crystal; space group; case; theory; remark; result
Mn2C; Pnnm; -; HSE; doubtful; "density of states within about 0.4 eV of the Fermi energy 0.233 states/eV per atom; spin polarization near EF -46.47 %; largest on-site spin moment 3.129 Bohr magnetons"
hexagonal Ta2NiAl3; P63/mmc, no. 194; P = 5 GPa; r2SCAN+rVV10; -; density of states within about 0.4 eV of the Fermi energy 0.396 states/eV per atom